First-principles data

At the RPBE level, Ni(111) with adsorbed Cl2 and no other surface species or termination layer (coverage 1.20 per nm², reacted: split into 2 × Cl (on Ni), 1 Cl-Cl bond opened) shows a shortest adsorbate–surface Cl–Ni distance of 2.30 angstrom.